DFT (r2SCAN) gives In3GaSb4 (No. 215) a maximum zone-centre phonon frequency ω_max of the modelled cell of 191.6 1/cm and an energy relative to the composition-weighted average of InSb and GaSb in their F-43m forms of 12.55 meV atom⁻¹.